## Co7Ni2Cu in P3m1, Ru substituting for Co (site 4 of 7), 4.76% Ru
GGA-PBEsol results
electronic density of states near the Fermi level (within about 0.4 eV): 1.024 states/eV per atom
spin polarization around the Fermi energy: -46.33 %
total spin moment per cell: 35.56 μ_B
largest single-site spin moment (m_max): 1.681 μ_B

## Nb4VN5 in P-6m2, No. 187, O-for-N substitution (O_{N}) (site 2 of 3), 1 in 20
r2SCAN+D3(BJ) results
electronic density of states near the Fermi level (within about 0.4 eV): 0.099 states/eV per atom

## Ag2AuIn in Fm-3m
r²SCAN results
electronic density of states near the Fermi level (within about 0.4 eV): 0.256 states/eV per atom

## Mg4CuGa in I422, No. 97, Cd-for-Mg substitution (Cd_{Mg}), 1 in 16
HISS results
electronic density of states near the Fermi level (within about 0.4 eV): 0.311 states/eV per atom

## CaRhP in P213
GGA-PBEsol results
electronic density of states near the Fermi level (within about 0.4 eV): 0.309 states/eV per atom

## ScNi2In in Fm-3m
HSE results
electronic density of states near the Fermi level (within about 0.4 eV): 0.468 states/eV per atom

## LaAu2Zn2 in I4/mmm
r2SCAN-L results
electronic density of states near the Fermi level (within about 0.4 eV): 0.564 states/eV per atom

## Y3Si2 in P4/mbm, No. 127
LDA results
electronic density of states near the Fermi level (within about 0.4 eV): 0.828 states/eV per atom

## La2Pt3Al4Sn in P-4m2, No. 115, Pb-for-Sn substitution (Pb_{Sn}), 1 in 4
r2SCAN-L results
electronic density of states near the Fermi level (within about 0.4 eV): 0.582 states/eV per atom

## Pt6PbAl in P4/mmm, No. 123
GGA-PBEsol results
electronic density of states near the Fermi level (within about 0.4 eV): 0.473 states/eV per atom

## PtPd3Te8 in P-3m1, No. 164, In-for-Pd substitution (In_{Pd}) (site 2 of 2), 1 in 9
HSE12 results
electronic density of states near the Fermi level (within about 0.4 eV): 0.292 states/eV per atom

## Ta2W2MoN5 in P-6m2
OFR2 results
electronic density of states near the Fermi level (within about 0.4 eV): 0.380 states/eV per atom

## W2Pd3Pt3 in C222, No. 21
LDA (VWN) results
electronic density of states near the Fermi level (within about 0.4 eV): 0.624 states/eV per atom

## Zr5P2Se4 in C2/m, No. 12
LDA results
electronic density of states near the Fermi level (within about 0.4 eV): 0.376 states/eV per atom

## TiCuAl in Imma, No. 74, Ga-for-Al substitution (Ga_{Al}), 1 in 12
GGA-PBEsol results
remark: doubtful: it relaxed to a cell whose proportions differ from the given one's by over 8%
electronic density of states near the Fermi level (within about 0.4 eV): 0.859 states/eV per atom
spin polarization around the Fermi energy: -7.12 %
total spin moment per cell: 10.51 μ_B
largest single-site spin moment (m_max): 0.720 μ_B

## Co3Cu4 in R-3m, No. 166
rMS-RPBEl results
electronic density of states near the Fermi level (within about 0.4 eV): 0.582 states/eV per atom
spin polarization around the Fermi energy: -47.67 %
largest single-site spin moment (m_max): 1.812 μ_B

## BaAlAs2O8 in P-3m1, No. 164
HSE results
electronic density of states near the Fermi level (within about 0.4 eV): 0.478 states/eV per atom

## TaRu3 in Pm-3m, No. 221
GGA-PBEsol results
electronic density of states near the Fermi level (within about 0.4 eV): 1.099 states/eV per atom

## Hf4ZrC2N3 in I4mm, No. 107, neutral C on the N site (C_{N}) (site 3 of 3), 50-atom cell
SG4 results
electronic density of states near the Fermi level (within about 0.4 eV): 0.246 states/eV per atom

## Ti3MoN2 in C2/m, No. 12
r2SCAN+SOC results
electronic density of states near the Fermi level (within about 0.4 eV): 0.552 states/eV per atom

## Al4Zr2C5 in C2/m, No. 12
r2SCAN+rVV10 results
electronic density of states near the Fermi level (within about 0.4 eV): 0.154 states/eV per atom

## wolfram (W), La substitutional (La_{W}), 3.12% La
GGA-PBEsol results
electronic density of states near the Fermi level (within about 0.4 eV): 0.484 states/eV per atom

## Ca2Cu4Zn3Al in P-4m2, No. 115, neutral Al on the Cu site (Al_{Cu}) (site 3 of 3), 30-atom cell
HSE results
electronic density of states near the Fermi level (within about 0.4 eV): 0.348 states/eV per atom

## W4Ir5Zn in P4/mmm, neutral C interstitial, 40-atom cell
r2SCAN+SOC results
electronic density of states near the Fermi level (within about 0.4 eV): 0.445 states/eV per atom

## InGa2V3C3Ge3, 2D form
MS2 results
electronic density of states near the Fermi level (within about 0.4 eV): 0.509 states/eV per atom

## Ta2IrAl3 in P63/mmc
r²SCAN results
electronic density of states near the Fermi level (within about 0.4 eV): 0.512 states/eV per atom

## MgAg2Ga5 in Pbam, No. 55, neutral Ag monovacancy (V_{Ag}), 32-atom cell
HSE results
electronic density of states near the Fermi level (within about 0.4 eV): 0.275 states/eV per atom

## U4ReOsAl6 in P-3m1, No. 164
N12 results
electronic density of states near the Fermi level (within about 0.4 eV): 1.535 states/eV per atom
spin polarization around the Fermi energy: 52.77 %
largest single-site spin moment (m_max): 2.228 μ_B

## Zr5Sn4 in P63/mcm, No. 193, Pb-for-Sn substitution (Pb_{Sn}) (8-fold site), 6.25% Pb
EV93 results
electronic density of states near the Fermi level (within about 0.4 eV): 0.600 states/eV per atom

## Sr2Pd4Sn3As in P-4m2, No. 115, neutral Sn on the Pd site (Sn_{Pd}) (site 1 of 3), 30-atom cell
GGA-PBEsol results
electronic density of states near the Fermi level (within about 0.4 eV): 0.478 states/eV per atom

## BaFeO3 in Pm-3m, No. 221, Y-for-Ba substitution (Y_{Ba}), 1 in 7
GGA-PBEsol results
electronic density of states near the Fermi level (within about 0.4 eV): 0.288 states/eV per atom
spin polarization around the Fermi energy: -35.99 %
total spin moment per cell: 23.83 μ_B
largest single-site spin moment (m_max): 2.733 μ_B

## Rh5Pt2 in I4/mmm, No. 139, neutral Rh monovacancy (V_{Rh}) (site 3 of 3), 35-atom cell
HSE12s results
electronic density of states near the Fermi level (within about 0.4 eV): 0.946 states/eV per atom